Formula, Space group, Theory, Remark, Bulk/shear modulus ratio, Longitudinal wave velocity [km s⁻¹], Shear wave velocity [km s⁻¹], v_m [km s⁻¹], Characteristic Debye temperature Θ [K], "κ_ph,min [W m-1 K-1]"
tetragonal holmium copper silicide (HoCu2Si2), "I4/mmm, no. 139", r²SCAN, "metallic, and in good metals electrons carry most of the heat", 1.59, 5.59, 3.27, 3.63, 434, 1.1
hexagonal tantalum indium boride (Ta2InB), "P6_3/mmc, no. 194", r²SCAN, "metallic, and in good metals electrons carry most of the heat", 1.58, 5.00, 2.93, 3.25, 382, 0.94
orthorhombic ZnGa4Al5 intermetallic, "Pmmm, no. 47", r²SCAN, "metallic, and in good metals electrons carry most of the heat", 4.82, 4.45, 1.79, 2.03, 239, 0.70
cubic TiFe4Sn intermetallic, "F-43m, no. 216", r²SCAN, "metallic, and in good metals electrons carry most of the heat", 1.73, 5.69, 3.25, 3.61, 448, 1.2